Computed values

formula  symmetry  system  theory  calculated bandgap [eV]  experiment
ordered GaP0.125As0.875  Cm  shear strain of +1.8% between the [001] and [010] directions  HSE06@PBE  0.97  -
beta-silicon nitride  P63/m  -2% biaxial strain parallel to (10-10)  HSE06@PBE  5.96  unstrained Si3N4 (amorphous): band gap 5.0 eV (approximate value)
strontium hydride fluoride  F-43m  -1.5% biaxial strain parallel to (001)  AM05  4.48  -
AlInO3  R3m  at the lattice parameters of GaAlO3  WC  0.57  -